Calculated properties

1. ordered SnS₁.₅Se₀.₅ (#156): PET-OMAD-S (machine-learned potential) (remark: doubtful: it includes the strain energy of another functional's geometry) E_f -0.4 eV/atom
2. Na2TaNbO6 (R-3): MACE-MPA-0 (machine-learned potential) K_0 134 GPa
3. TiSiC2 (P63mc): GGA-PBEsol volume per atom 12 A^3/atom
4. BiSb₃Se₂Te₃S (#8): PBE+D3(BJ) volume per atom 29 A^3/atom